Q: What does DFT (PBEsol) give for Co<sub>3</sub>FeMnNi<sub>3</sub> [C2/m] (at the lattice parameters of MnFePd<sub>3</sub>Ni<sub>3</sub>)?
A: The longitudinal speed of sound in a polycrystal is 4.675 km/s, the transverse speed of sound in a polycrystal is 2.724 km/s and the elastic Debye temperature is 387.2 K.

Q: What does PET-OMAD-S (machine-learned potential) give for BiCl<sub>6</sub>Cs<sub>2</sub>Li [Fm-3m]?
A: The longitudinal speed of sound in a polycrystal is 3.036 km/s, the transverse speed of sound in a polycrystal is 1.675 km/s and the elastic Debye temperature is 181.3 K.

Task: estimate the PET-OMat-S (machine-learned potential) result for As<sub>4</sub>Zr<sub>3</sub> [I-43d].
Answer: longitudinal speed of sound in a polycrystal 5.005 km/s, transverse speed of sound in a polycrystal 2.598 km/s and elastic Debye temperature 320.9 K

Q: What does DFT (PBEsol) give for LaLi<sub>5</sub> [F-43m]?
A: The longitudinal speed of sound in a polycrystal is 3.842 km/s, the transverse speed of sound in a polycrystal is 2.161 km/s and the elastic Debye temperature is 253.5 K.

Q: What does DFT (PBEsol) give for Co<sub>6</sub>Pt<sub>5</sub>Ti [Cmmm]?
A: The longitudinal speed of sound in a polycrystal is 5.168 km/s, the transverse speed of sound in a polycrystal is 2.812 km/s and the elastic Debye temperature is 399.5 K.

Task: estimate the MACE-MPA-0 (machine-learned potential) result for BiOSc<sub>3</sub> [Pm-3m] (remark: doubtful: the cell is unstable against strain in DFT).
Answer: longitudinal speed of sound in a polycrystal 4.718 km/s, transverse speed of sound in a polycrystal 2.385 km/s and elastic Debye temperature 301.3 K

Q: What does PET-MAD-S 1.6 (machine-learned potential) give for Ba4AsSe3 [Pm-3m]?
A: The longitudinal speed of sound in a polycrystal is 3.794 km/s, the transverse speed of sound in a polycrystal is 2.191 km/s and the elastic Debye temperature is 217.8 K.

Q: What does DFT (PBEsol) give for Al<sub>3</sub>NbRu<sub>4</sub> [I4/mmm]?
A: The longitudinal speed of sound in a polycrystal is 6.628 km/s, the transverse speed of sound in a polycrystal is 3.600 km/s and the elastic Debye temperature is 498.9 K.